At the r²SCAN+rVV10 level, a neutral Sb vacancy in Pt2RuSb2As2Te2 [Pbca] (Sb-rich) shows a formation energy of 3.4 eV.